DFT results

1. TaCoSi (No. 62): DFT-r2SCAN net magnetic moment 0.00 μB/atom
2. CuHg2GaS4 (No. 82): DFT-r2SCAN net magnetic moment 0.00 μB/atom
3. low-temperature magnesium nickel hydride: DFT-r2SCAN net magnetic moment 0.00 μB/atom
4. Ti3Re2Ga (No. 123): DFT-r2SCAN net magnetic moment 0.00 μB/atom
5. Mg5TeSe4 (I-4m2): r²SCAN+rVV10 net magnetic moment 0.00 μB/atom
6. Ag6MnF12 (No. 148): DFT-r2SCAN net magnetic moment 0.05 μB/atom
7. epsilon-Ag3Sn: DFT-r2SCAN net magnetic moment 0.00 μB/atom
8. YNi2Si2 (No. 139): DFT-r2SCAN net magnetic moment 0.00 μB/atom
9. Sr2OI2 (No. 72): DFT-r2SCAN net magnetic moment 0.00 μB/atom
10. TiVC (No. 122): DFT-r2SCAN net magnetic moment 0.00 μB/atom
11. monoclinic indium germanate: DFT-r2SCAN net magnetic moment 0.00 μB/atom
12. Hf4Fe4Ge7 (No. 139): DFT-r2SCAN net magnetic moment 0.00 μB/atom
13. orthorhombic dimolybdenum carbide: DFT-r2SCAN net magnetic moment 0.00 μB/atom
14. CrSi2-type tantalum digermanide: DFT-PBEsol net magnetic moment 0.00 μB/atom
15. Cu2ZnSiTeSe3 (No. 1): DFT-r2SCAN net magnetic moment 0.00 μB/atom
16. cubic K2NaYF6: DFT-r2SCAN net magnetic moment 0.00 μB/atom
17. Nb3Te2 (No. 139): r²SCAN+rVV10 net magnetic moment 0.00 μB/atom
18. Cu2BeSiTe4 (No. 82): DFT-r2SCAN net magnetic moment 0.00 μB/atom
19. MoSi2-type Ti2Pd: DFT-r2SCAN net magnetic moment 0.00 μB/atom
20. hexagonal barium aluminate (No. 173): DFT-r2SCAN net magnetic moment 0.00 μB/atom
21. EuGe3 (No. 194): DFT-r2SCAN net magnetic moment 0.00 μB/atom
22. Ti4As3 (No. 220): DFT-PBEsol net magnetic moment 0.00 μB/atom
23. defect chalcopyrite manganese gallium selenide: r²SCAN+rVV10 net magnetic moment 0.00 μB/atom
24. Y3Cu2Ga (No. 164): DFT-r2SCAN net magnetic moment 0.00 μB/atom
25. Ca2MgSi2O7 (P-421m): DFT-r2SCAN net magnetic moment 0.00 μB/atom
26. Ni3FeS4 (No. 215): DFT-r2SCAN net magnetic moment 0.02 μB/atom
27. alpha-Ta5Si3 (I4/mcm): DFT-r2SCAN net magnetic moment 0.00 μB/atom
28. K3CoCl5 (No. 62): r²SCAN+U+rVV10 net magnetic moment 0.00 μB/atom
29. BaSn3O4 (No. 190): DFT-HSE06 net magnetic moment 0.00 μB/atom
30. Ga2Se5 (C2/m): vdW-DF3-opt2 net magnetic moment 0.00 μB/atom
31. Ti3SnO8 (No. 65): DFT-r2SCAN net magnetic moment 0.00 μB/atom
32. La3Ni4As4 (No. 71): r²SCAN+rVV10 net magnetic moment 0.00 μB/atom